DFT results

## Al8Mo2Nb, thin (100)-oriented layer, about 14 Å thick, orientation given in the ordered crystal's axes, with cobalt in place of the outermost aluminum
HISS results
calculated band gap: 0.00 eV